Calculated properties

formula, symmetry, method, remark, result
Cr2SnTe4, Fd-3m, r2SCAN+rVV10, -, DOS at the Fermi level 0.60 per eV per atom
RuB4, Pmmn, r2SCAN, "metallic, and in good metals electrons carry most of the heat", bulk modulus divided by modulus of rigidity 1.35; longitudinal sound velocity 9.68 km s⁻¹; transverse sound velocity 5.90 km s⁻¹; average sound velocity 6.52 km s⁻¹; Debye temperature θ_D 968 K; minimum phonon thermal conductivity 3.0 W/m·K
Rb₂CuVBr₆, P3̄m1, r2SCAN+U+rVV10, -, Bader volume averaged over Rb sites 28.5 Å3; Bader volume averaged over Cu sites 12.2 Å3; Bader volume averaged over V sites 10.2 Å3; Bader volume averaged over Br sites 34.3 Å3
Ca2ScHfAs4, P2/m, r2SCAN, -, 400–700 nm absorption cross section per volume of a sphere in water in the small-particle limit 19 μm²/μm³; 700–1350 nm absorption cross section per volume of a sphere in water in the small-particle limit 8.0 μm²/μm³
CsTlSiF₆, P312, r2SCAN+SOC, -, VB spin splitting 10 meV; conduction-band spin splitting 0.00 meV
PdTe₂, C2/m, r2SCAN+rVV10, -, resistivity–mean free path product along the worst axis 27.2 ×10⁻¹⁶ Ω m²
ZrTaN, P4/nmm, r2SCAN, -, "optical dielectric constant (real part, 633 nm) -5.8; ε″(633 nm) 18"
CdSb₂F₈, C2/m, r2SCAN+rVV10, -, electron effective mass m* (in-plane) 1.1 m0; conduction-band density-of-states effective mass 2.6 m0; N_C (300 K) 1e+20 cm^-3; CB1–CB2 separation 1.25 eV; m_h* 2.9 m0; in-plane m_h* 2.4 m0
RbTlFe₂Cl₈, C2/m, r2SCAN+U+rVV10, -, Bader volume averaged over Rb sites 28.8 Å3; Bader volume averaged over Tl sites 32.6 Å3; Bader volume averaged over Fe sites 11.1 Å3; Bader volume averaged over Cl sites 33.1 Å3
ZnGeTeO₆, P3̄1c, r2SCAN, -, abs(C_Q) for O 7.49 MHz; highest O NQR frequency 2.12 MHz
NaSr₃TaS₆, R3̄c, r2SCAN, -, conduction-band effective mass 0.88 m0
CdInGaTe₂Se₂, C2, r2SCAN+rVV10, -, Ga–Se nearest-neighbor distance 2.43 angstrom; Ga–Te nearest-neighbor distance 2.61 angstrom; In–Se nearest-neighbor distance 2.61 angstrom; Cd–Se nearest-neighbor distance 2.67 angstrom
Mg₈Ag₆Zn, R3̄, r2SCAN, -, ΔE_f -0.10 eV/atom
La₃Pd₅, P6̄2m, r2SCAN, -, L* (CIELAB colour) 73; CIE a* -1; b* 0.00; chroma (C*_ab) 1
SrMg₅Ag₂, Immm, r2SCAN, -, modulus of elasticity in shear 17.6 GPa; E 46.0 GPa; Poisson coefficient 0.31; density ρ 3.60 g/cm3; incompressibility K 39.7 GPa; elastic anisotropy (universal index) 1.5
ZrPd4Pt3, Immm, r2SCAN, -, ε_2^inter(0.5 eV) 62; ε_2^inter(0.75 eV) 55; ε_2^inter(1 eV) 51; ε_2^inter(1.25 eV) 46; ε_2^inter(1.5 eV) 40; ε_2^inter(2 eV) 33
Sr2CeTa2N6, I4/mmm, r2SCAN, -, energy separation between the two highest valence bands 0.34 eV
V₂Pd₉Te, P4/mmm, r2SCAN, -, cell volume per atom 15.3 Å³/atom
SrLa₂Pt₉, R3̄m, r2SCAN, "metallic, and in good metals electrons carry most of the heat", bulk modulus divided by modulus of rigidity 3.02; longitudinal sound velocity 3.94 km s⁻¹; transverse sound velocity 1.89 km s⁻¹; average sound velocity 2.12 km s⁻¹; Debye temperature θ_D 235 K; minimum phonon thermal conductivity 0.60 W/m·K
Y5Ga3, C2/m, r2SCAN, -, DOS at the Fermi level 0.67 per eV per atom
maleevite (BaSi₂B₂O₈), -, r2SCAN, -, single-crystal elastic constant C11 83.6 GPa; single-crystal elastic constant C12 50.3 GPa; single-crystal elastic constant C13 16.9 GPa; single-crystal elastic constant C22 223 GPa; single-crystal elastic constant C23 71.6 GPa; single-crystal elastic constant C33 197 GPa
La₂MgIr₄Si₃, P4̄m2, r2SCAN, -, "optical dielectric constant (real part, 633 nm) 5.4; ε″(633 nm) 16"
Tl3CeTe3, P21/m, r2SCAN+rVV10, -, number of electrons in occupied 6s states per Tl atom 1.8; centroid of the occupied Tl 6s PDOS (E_VBM = 0) -5.38 eV; number of electrons in occupied 6p states per Tl atom 1.1; number of electrons in occupied 5d states per Ce atom 1.8; number of electrons in occupied 4f states per Ce atom 1.2; centroid of the occupied Ce 4f PDOS (E_VBM = 0) -0.15 eV
MgPdAl, Pbcm, r2SCAN, -, number of electrons in occupied 4d states per Pd atom 9.5; Pd 4d-band center vs. E_F (occupied states) -3.75 eV; number of electrons in occupied 3p states per Al atom 2.7; Al 3p-band center vs. E_F (occupied states) -3.37 eV
MgGa₂Se₄, I4̄2m, r2SCAN+rVV10 shifted to the HSE06 gap, -, calculated onset–gap separation (E_onset − E_gap) 0.08 eV; threshold energy for direct absorption of 10 per micrometer 3.33 eV; direct absorption coefficient at 589 nm 0.00 per μm; ideal PCE at 0.5 μm absorber thickness (direct transitions only) 15.5 %
MnCrF4, P21/c, r2SCAN+U shifted to the HSE06 gap, -, refractive index at 589 nm in a direction 29° from the a axis 1.53; index of refraction along b at a wavelength of 589 nm 1.53; 589 nm refractive index for polarization 48° off the c-axis 1.55
SrAu₆Ge₂, C2/m, r2SCAN, -, abs(C_Q) for Ge 21.3 MHz; highest Ge NQR frequency 3.38 MHz
Hg₃Te₂Se, Imm2, r2SCAN+rVV10, -, average net Bader charge per Hg atom 0.25 e; average net Bader charge per Te atom -0.16 e; average net Bader charge per Se atom -0.44 e
CsNiPdF₅, Imma, r2SCAN+U, -, T_N 19 K; mean-field transition temperature T_MF 33 K; T_CW -18 K; energy width of the spin-wave spectrum 11 meV; maximum magnon velocity 4.4 km s⁻¹; lowest magnon velocity 1.7 km s⁻¹
Ba₂YAg₅Se₆, C2/m, r2SCAN+rVV10, -, single-crystal elastic constant C46 2.3 GPa
Y5Se4S, I4/mmm, r2SCAN, -, "ω_p 5.07 eV; square root of the mean-square Fermi velocity 6.91 ×10⁵ m/s; resistivity–mean free path product (ρλ) 14.2 ×10⁻¹⁶ Ω m²; ω_p,min 3.35 eV; max. plasma freq. 5.74 eV; resistivity–mean free path product along the best axis 11.4 ×10⁻¹⁶ Ω m²"
La4RuCl5, C2/m, r2SCAN+rVV10, -, wavelength of the dip in reflectivity 740 nm; R at the reflectance dip 21 %